Formula	Case	Method	Remark	Result
isolated Ca⁰–Ag⁰ atom pair	lowest-energy state found, zero impact parameter, as a function of c.m. collision energy	scalar-relativistic LDA	not checked against measurements	turning-point distance for a collision energy of 1 eV 1.920 angstrom; turning-point distance for a collision energy of 3 eV 1.789 angstrom; turning-point distance for a collision energy of 10 eV 1.567 angstrom; turning-point distance for a collision energy of 30 eV 1.324 angstrom; turning-point distance for a collision energy of 100 eV 1.047 angstrom; turning-point distance for a collision energy of 300 eV 0.812 angstrom
isolated As⁰–Se⁰ atom pair	lowest-energy state found, zero impact parameter, as a function of c.m. collision energy	scalar-relativistic Hartree-Fock	not checked against measurements	turning-point distance for a collision energy of 1000 eV 0.603 angstrom; turning-point distance for a collision energy of 3000 eV 0.4194 angstrom
isolated Co⁰–Te⁰ atom pair	lowest-energy state found, zero impact parameter, as a function of c.m. collision energy	scalar-relativistic r2SCAN	not checked against measurements; r2SCAN's free Co atom has a configuration that isn't the lowest in CCSD(T)	turning-point distance for a collision energy of 1 eV 1.783 angstrom; turning-point distance for a collision energy of 3 eV 1.711 angstrom; turning-point distance for a collision energy of 10 eV 1.561 angstrom; turning-point distance for a collision energy of 30 eV 1.359 angstrom; turning-point distance for a collision energy of 100 eV 1.097 angstrom
isolated Se⁰–Bi⁰ atom pair	lowest-energy state found, zero impact parameter, as a function of c.m. collision energy	scalar-relativistic CCSD(T)	not checked against measurements; lacks spin-orbit coupling, which matters here	turning-point distance for a collision energy of 1 eV 1.958 angstrom; turning-point distance for a collision energy of 3 eV 1.880 angstrom; turning-point distance for a collision energy of 10 eV 1.716 angstrom; turning-point distance for a collision energy of 30 eV 1.495 angstrom; turning-point distance for a collision energy of 100 eV 1.210 angstrom
isolated Ar⁰–Cr⁰ atom pair	lowest-energy state found, zero impact parameter, as a function of c.m. collision energy	scalar-relativistic Hartree-Fock	not checked against measurements	turning-point distance for a collision energy of 1000 eV 0.479 angstrom; turning-point distance for a collision energy of 3000 eV 0.3179 angstrom
isolated Zn⁰–Sb⁰ atom pair	lowest-energy state found, zero impact parameter, as a function of c.m. collision energy	scalar-relativistic ωB97M-V	not checked against measurements	turning-point distance for a collision energy of 1 eV 2.118 angstrom; turning-point distance for a collision energy of 3 eV 1.906 angstrom; turning-point distance for a collision energy of 10 eV 1.644 angstrom; turning-point distance for a collision energy of 30 eV 1.386 angstrom; turning-point distance for a collision energy of 100 eV 1.112 angstrom; turning-point distance for a collision energy of 300 eV 0.882 angstrom
isolated Ag⁰–Ba⁰ atom pair	lowest-energy state found, zero impact parameter, as a function of c.m. collision energy	scalar-relativistic ωB97M-V	not checked against measurements	turning-point distance for a collision energy of 1 eV 2.265 angstrom; turning-point distance for a collision energy of 3 eV 2.078 angstrom; turning-point distance for a collision energy of 10 eV 1.797 angstrom; turning-point distance for a collision energy of 30 eV 1.522 angstrom; turning-point distance for a collision energy of 100 eV 1.232 angstrom; turning-point distance for a collision energy of 300 eV 0.988 angstrom
an isolated pair of neutral Sb and Re atoms	lowest electronic state found, head-on collision, by centre-of-mass energy	scalar-relativistic r2SCAN	not checked against measurements	turning-point distance for a collision energy of 300 eV 0.998 angstrom; turning-point distance for a collision energy of 1000 eV 0.748 angstrom; turning-point distance for a collision energy of 3000 eV 0.551 angstrom
isolated Sb⁰–Lu⁰ atom pair	lowest-energy state found, zero impact parameter, as a function of c.m. collision energy	scalar-relativistic Hartree-Fock	not checked against measurements	turning-point distance for a collision energy of 1 eV 2.284 angstrom; turning-point distance for a collision energy of 3 eV 2.128 angstrom; turning-point distance for a collision energy of 10 eV 1.864 angstrom; turning-point distance for a collision energy of 30 eV 1.572 angstrom; turning-point distance for a collision energy of 100 eV 1.256 angstrom; turning-point distance for a collision energy of 300 eV 0.985 angstrom
an isolated pair of neutral H and Rb atoms	lowest electronic state found, head-on collision, by centre-of-mass energy	scalar-relativistic PBE0	not checked against measurements	turning-point distance for a collision energy of 1000 eV 0.1751 angstrom; turning-point distance for a collision energy of 3000 eV 0.0918 angstrom
isolated N⁰–Ru⁰ atom pair	lowest-energy state found, zero impact parameter, as a function of c.m. collision energy	scalar-relativistic ωB97M-V	not checked against measurements	turning-point distance for a collision energy of 1000 eV 0.4235 angstrom; turning-point distance for a collision energy of 3000 eV 0.2754 angstrom
isolated Cs⁰–Ir⁰ atom pair	lowest-energy state found, zero impact parameter, as a function of c.m. collision energy	scalar-relativistic r2SCAN	not checked against measurements	turning-point distance for a collision energy of 300 eV 1.024 angstrom; turning-point distance for a collision energy of 1000 eV 0.769 angstrom; turning-point distance for a collision energy of 3000 eV 0.567 angstrom